r2SCAN meta-GGA gives the Y-Cu-Sn compound Y2Cu2Sn in Immm, No. 71 a Vzz at the Y nucleus of -2.66 ×10²¹ V/m², a ηQ(Y) of 0.84, a Vzz at the Cu nucleus of 2.33 ×10²¹ V/m², a ηQ(Cu) of 0.79, an abs(CQ) for Cu of 12.4 MHz and a highest nuclear quadrupole resonance frequency of copper of 6.80 MHz.
r2SCAN meta-GGA predicts that the scandium manganese silicide ScMn2Si2 in I4/mmm, No. 139 has a Vzz at the Sc nucleus of -1.81 ×10²¹ V/m², a ηQ(Sc) of 0.00, an abs(CQ) for Sc of 9.61 MHz, a highest nuclear quadrupole resonance frequency of scandium of 2.06 MHz, a Vzz at the Mn nucleus of 2.27 ×10²¹ V/m² and a ηQ(Mn) of 0.00.